| formula | space group | system | method | substitution energy [eV] |
|---|---|---|---|---|
| Ir1 Mg1 Nb1 Ni1 | F-43m, No. 216 | silver-on-iridium substitution, 1 out of 8 | r²SCAN | 2.03 |